Computed values

Calculations on Ac2HgO2S2 (space group P-3m1) with r²SCAN+rVV10 yield an electrons per atom (filled shells, O 2p) of 4.7, a band centre from the valence band top (filled shells, O 2p) of -1.84 eV, an electrons per atom (filled shells, S 3p) of 4.8 and a band centre from the valence band top (filled shells, S 3p) of -1.39 eV.
With DFT-r2SCAN, we obtain for Lu(TeO3)F (space group P21/m) a field gradient Vzz (F) of 4.40 ×10²¹ V/m² and a field gradient's asymmetry (F) of 0.33.
Calculations on K3Tl2PaSe6 (space group C2/m) with r²SCAN+rVV10 yield a volume of 30.0 Å³ per atom.
Calculations on Cu2Si (space group Cmmm) with DFT-r2SCAN yield a reflectance (450 nm) of 55 %, a reflectance (550 nm) of 62 %, a reflectance (633 nm) of 69 % and a reflectance (650 nm) of 70 %.
Calculations on FeRhPd (space group I4mm) with DFT-r2SCAN yield an absorption of a small sphere in water (400 to 700 nm) of 13 μm²/μm³ and an absorption of a small sphere in water (700 to 1350 nm) of 3.2 μm²/μm³.
Calculations on Ag6Br5F (space group P3m1) with r²SCAN+rVV10 yield an electron mass (in the ab plane) of 0.36 m_e and an electron mass (along c) of 0.29 m_e.
Calculations on Rb2TiSb2 (space group Ibam) with r²SCAN + SOC yield a valence spin splitting of 0.00 meV, a valence spin splitting coefficient α of 0.00 eV Å, a conduction spin splitting of 0.00 meV and a conduction spin splitting coefficient α of 0.00 eV Å.
Calculations on Mg2NiCu4Zn (space group P4/mmm) with DFT-r2SCAN yield a formation energy of -0.04 eV per atom.
With DFT-r2SCAN, we obtain for K2Pu3O8(SeO3)2 (space group P-1) a net magnetic moment of 0.29 μB per atom.
Calculations on TiPdBi (space group I4/mmm) with DFT-r2SCAN (remark: metallic, and in good metals electrons carry most of the heat) yield a bulk over shear modulus of 3.47, a longitudinal sound speed of 3.53 km/s, a transverse sound speed of 1.61 km/s, a mean sound speed of 1.82 km/s, a Debye temperature of 198 K and a minimum lattice thermal conductivity of 0.51 W/(m K).
With r²SCAN+U shifted to the HSE06 gap, we obtain for ZnV3O8 (space group Iba2) an onset of direct absorption at 1 per μm of 3.10 eV, a calculated onset above band gap of 0.15 eV, an onset of direct absorption at 10 per μm of 4.52 eV, a direct absorption at 589 nm of 0.00 per μm and an efficiency of an ideal solar cell 0.5 μm thick by direct absorption of 3.6 %.
Calculations on Pd2CuBi (space group Fm-3m) with DFT-r2SCAN yield a bulk modulus of 129 GPa.
With DFT-r2SCAN, we obtain for GdNiAl4 (space group Cmcm) a shear modulus of 66.0 GPa, a Young's modulus of 162 GPa, a Poisson ratio of 0.22, a density of 5.22 g/cm³, a hydrostatic bulk modulus of 97.0 GPa and a universal anisotropy index of 0.28.
With r²SCAN shifted to the HSE06 gap, we obtain for CaIrO4 (space group Pc) a refractive index at 589 nm (along b) of 1.54, a refractive index at 589 nm (at 3° from c) of 2.30 and a refractive index at 589 nm (nearly perpendicular to the bc plane) of 4.21.
Calculations on LiSrTiF6 (space group Cc) with r²SCAN+U yield a field gradient Vzz (Li) of -0.047 ×10²¹ V/m², a field gradient's asymmetry (Li) of 0.49, a quadrupole coupling size (Li) of 0.045 MHz, a highest NQR line (Li) of 0.024 MHz, a field gradient Vzz (Sr) of -3.28 ×10²¹ V/m² and a field gradient's asymmetry (Sr) of 0.25.
With DFT-r2SCAN, we obtain for Zr5Rh3 (space group P63/mcm) a plasma frequency of 2.76 eV, a rms Fermi velocity of 2.60 ×10⁵ m/s, a resistivity times mean free path of 18.3 ×10⁻¹⁶ Ω m², a lowest plasma frequency of 2.13 eV, a highest plasma frequency of 3.71 eV and a resistivity times mean free path along best axis of 11.4 ×10⁻¹⁶ Ω m².
With DFT-r2SCAN, we obtain for Ca2YPt3 (space group Cmmm) an absorption of a small sphere in water (400 to 700 nm) of 30 μm²/μm³ and an absorption of a small sphere in water (700 to 1350 nm) of 4.6 μm²/μm³.
Calculations on 2H-vanadium(IV) selenide (space group P63/mmc) with r²SCAN+rVV10 yield a calculated band gap of 0.31 eV.
Calculations on Y2NiMnO6 (space group C2/m) with r²SCAN+U yield a mean electron effective mass of 2.00 electron masses.
Calculations on BaMgSnAs2 (space group Cmc21) with r²SCAN+rVV10 shifted to the HSE06 gap yield a refractive index at 589 nm (along a) of 3.96, a refractive index at 589 nm (along b) of 3.60 and a refractive index at 589 nm (along c) of 3.57.
Calculations on V6CuAl5 (space group Immm) with DFT-r2SCAN yield a net magnetic moment of 0.00 μB per atom.
With DFT-r2SCAN, we obtain for ZnAlBS4 (space group I-4) an energy above hull of 28 meV/atom, a cohesive energy of 4.19 eV/atom and a density of 2.93 g/cm³.
With DFT-r2SCAN, we obtain for Sr2SnGe2 (space group P4/mbm) an interband ε2 (3 eV) of 7.5 and an interband ε2 (5 eV) of 5.9.
Calculations on TiRhPdZn (space group I-4m2) with DFT-r2SCAN yield a field gradient Vzz (Ti) of -0.68 ×10²¹ V/m², a field gradient's asymmetry (Ti) of 0.00, a quadrupole coupling size (Ti) of 4.05 MHz, a highest NQR line (Ti) of 0.868 MHz, a field gradient Vzz (Rh) of 2.71 ×10²¹ V/m² and a field gradient's asymmetry (Rh) of 0.00.